Calculated properties

V_Mo in the near-interface region of amorphous HfO2 on a MoS2 monolayer (3.0 Å into the monolayer MoS2 from interface 1, at a site bonded to 6 S, Fermi level at the VBM of monolayer MoS2, against bcc Mo) was studied in HISS (remark: one site in one model; the carrier is trapped on other atoms nearby; a hybrid's energy for a metal is a doubtful reference; not checked against measurements), where its formation energy (charge -1) equals 8.73 eV.
an N vacancy near the heterointerface of Al0.5Ga0.5N grown pseudomorphically on GaN(0001) (6.1 Å into the GaN from interface 2, the N face, (000-1), of GaN against Al0.5Ga0.5N, at a site bonded to 4 Ga, Fermi level at the VBM of GaN, against N2 molecules) was studied in HISS (remark: one site in one model; not checked against measurements), where its formation energy (charge +3) equals -0.70 eV, its formation energy (charge +2) equals 0.23 eV, its formation energy (charge +1) equals 1.09 eV, its formation energy (charge 0) equals 4.70 eV and its formation energy (charge -1) equals 8.36 eV.